First-principles data

formula	space group	system	functional	remark	result
monoclinic HfO2	P21/c	Lu on Hf's site next to W on Hf's site, in its lowest form at each charge	DD-r²SCAN	the supercell may bias an open shell's anisotropy; not checked against measurements	lowest diagonal component of the elastic dipole tensor in its principal axes, for charge state -1 and a Fermi level at the valence band edge (positive if it swells the crystal) 1.1 eV; intermediate principal value of the force dipole tensor (elastic dipole, positive for dilation of the crystal) in the -1 charge state, E$_{F}$ at the valence band top 2.8 eV; largest principal value of the elastic dipole tensor in charge state -1 with the Fermi level at the VBM (positive for lattice expansion) 7.9 eV
sapphire (alumina)	-	silicon at the aluminum position next to nitrogen at the oxygen position (SiAl–NO), lowest-energy configuration for each charge state	HSE	not checked against measurements	lowest principal value of the force dipole tensor at defect charge q = 0 (positive when it dilates the crystal) -2.6 eV; intermediate principal elastic dipole component, charge 0 (sign convention: positive = expansive) -1.6 eV; largest principal value of the elastic dipole tensor in charge state 0 (positive for lattice expansion) -0.2 eV
4H-silicon carbide	-	interstitial fluorine atom next to a silicon antisite on the carbon site (F$_\text{i}$–Si$_\text{C}$), lowest-energy configuration for each charge state	HSE	not checked against measurements	lowest diagonal component of the elastic dipole tensor in its principal axes, for charge state +1 and a Fermi level at the valence band edge (positive if it swells the crystal) 28.1 eV; intermediate principal value of the force dipole tensor (elastic dipole, positive for dilation of the crystal) in the +1 charge state, E$_{F}$ at the valence band top 30.6 eV; largest principal value of the elastic dipole tensor in charge state +1 with the Fermi level at the VBM (positive for lattice expansion) 38.0 eV
hexagonal gallium nitride	-	interstitial hydrogen atom next to calcium at the gallium position (H$_\text{i}$–Ca$_\text{Ga}$), lowest-energy configuration for each charge state	r²SCAN	not checked against measurements	lowest principal value of the force dipole tensor at defect charge q = 0 (positive when it dilates the crystal) 14.0 eV; intermediate principal elastic dipole component, charge 0 (sign convention: positive = expansive) 16.6 eV; largest principal value of the elastic dipole tensor in charge state 0 (positive for lattice expansion) 17.5 eV